{"formula": "Cs3Pm3PuS8", "sg": "#166", "xc": "r2SCAN+rVV10", "magnitude of the Pu spin magnetic moment with spin-orbit coupling, excluding 4f moments [μ_B]": 3.78}